Hf$_2$V$_3$Mn in R-3m by DFT (LDA) → calculated band gap 0.00 eV
Sc$_2$S$_2$Se in Immm by DFT-HSE06 → calculated band gap 2.14 eV
Hf$_2$Pd$_3$PtAu$_2$ in C222 by r2SCAN+SOC → calculated band gap 0.00 eV
Sn3GeO8 in P-4m2, at 2.5 GPa by WC → calculated band gap 1.19 eV
Nb2TiSiC4 in P3m1 by DFT (LDA) → calculated band gap 0.00 eV
ordered Hf$_{0.5}$Ti$_{0.5}$SiO$_4$ in I-4m2 by r2SCAN0+SOC → calculated band gap 5.42 eV
cesium metaniobate (CsNbO$_3$) in R3m by DFT (LDA) → calculated band gap 3.11 eV
KScSe$_2$ in R-3m by TM → calculated band gap 1.45 eV
Hf$_3$S$_2$Se$_2$Te$_2$ in P3m1, (0001)-plane biaxial strain: -1.5% by TM → calculated band gap 0.00 eV
Hf$_2$Ta$_3$VC$_6$ in P-3m1 by DFT-PBEsol → calculated band gap 0.00 eV
aluminum orthoarsenate (AlAsO$_4$) in I-4 by GLLB-SC → calculated band gap 8.21 eV
Mg$_3$La$_3$Zn$_2$Al in P-62m by AM05 → calculated band gap 0.00 eV